ωB97X-D3(BJ) run on the product complex of the gas-phase ligand exchange YCl3 + AlI3 → YCl2I + AlClI2, singlet finished: length of the Y–Cl bond that is cleaved in the reaction = 2.83 Å, Mayer bond order of the Y–Cl bond broken in the reaction = 0.35, length of the Al–I bond that is cleaved in the reaction = 5.22 Å, Mayer bond order of the Al–I bond broken in the reaction = 0.00, Y-I bond distance (bond that forms during the reaction) = 2.76 Å, Mayer bond order of the Y–I bond formed in the reaction = 1.12